the aqueous equilibrium [TaO(OH)4(H2O)]⁻ + C4H6O5 ⇌ [Ta(C4H3O5)(OH)3]⁻ + 3 H2O, ligand, in any protonation state: L-malate by DLPNO-CCSD(T)/CBS//B3LYP-D4 plus ωB97M-V/SMD solvation with no outer waters (remark: not checked against measurements, and ωB97M-V/SMD's mean absolute error on binding constants is 9.3 log units) => log10 of the equilibrium constant at 25 °C 15.8